Crystal; Space group; Case; Method; Result
Ni8Ge3Si; Pmm2; -0.75% uniaxial strain along [010]; DFT-LDA; density of states within about 0.4 eV of the Fermi level 0.558 states/eV per atom
monoclinic GaInO₃; -; +1.5% biaxial strain in the (001) plane; DFT (PBEsol); "lattice constant a 13.20 Å; lattice constant b 3.281 Å; lattice constant c 5.966 Å; density 6.115 g/cm³; mean distance to the nearest neighbour 1.909 Å; shortest distance from O to its first shell of neighbours 1.832 Å"